{"formula": "wurtzite GaN", "case": "Rh dopant on a Ga site, most stable geometry for each charge state", "xc": "HSE06", "remark": "not checked against measurements", "transition level above the valence band top at a hydrostatic volume change of -1.5% (0/-1) [eV]": 2.111, "transition level above the valence band top at a hydrostatic volume change of +1.5% (0/-1) [eV]": 2.024, "transition level above the valence band top at -2% biaxial strain in the (001) plane (0/-1) [eV]": 1.926, "transition level above the valence band top at +2% biaxial strain in the (001) plane (0/-1) [eV]": 2.049, "transition level above the valence band top at -1% strain under uniaxial stress along [100] in the most favourable orientation (0/-1) [eV]": 2.011, "transition level above the valence band top at +1% strain under uniaxial stress along [100] in the most favourable orientation (0/-1) [eV]": 2.056}